Calculated properties

We ran EAM (force field) on PdTa₂ [P4/nmm] (remark: without LO-TO splitting) and found that its highest optical phonon frequency at Γ is 158 cm⁻¹.

When AgMo₃ [Immm] is calculated with MACE-MPA-0 (machine-learned potential) (remark: without LO-TO splitting), the highest optical phonon frequency at Γ is 185 cm⁻¹.